DFT results

| formula | space group | functional | E_mix (ref. TiGe2 and MoGe2, both Pnma) [meV per atom] |
|---|---|---|---|
| Ge8 Mo1 Ti3 | Pm | PET-OMAD-S (machine-learned potential) | 35.27 |